{"compound": "beta-Si3N4", "space_group": "P63/m, hexagonal", "system": "complex of Hf at the Si position and interstitial O, charge -2, atom: O with 1 Si at 1.63 Å and 1 Hf at 2.05 Å, part of the defect", "method": "PBEsol ΔSCF on r2SCAN geometries", "remark": "such values missed their lab check", "core-level O 1s binding-energy shift (relative to O on N's site at charge +1) [eV]": -5.16}